Within MACE-MPA-0 (machine-learned potential), the (10-11) surface plane of Y2Se3 (R-3c) (thickness t = 5.9 Å) is found to have an E_surf of 0.53 J/m2.

Within r2SCAN+rVV10, the (110) surface plane of TaNbMoMn (P4mm) (thickness t = 11.0 Å) (remark: doubtful: the cells may be in different spin or electronic states, so their differences needn't come from the stated change) is found to have an E_surf of 3.15 J/m2.

Within DFT (PBEsol), the (010) surface plane of Zr2N2O (C2/m) (thickness t = 8.5 Å) is found to have an E_surf of 1.23 J/m2.

Within HSE06 hybrid DFT, the (010) surface plane of BeZnTe2 (Cm) (thickness t = 6.2 Å) is found to have an E_surf of 0.35 J/m2.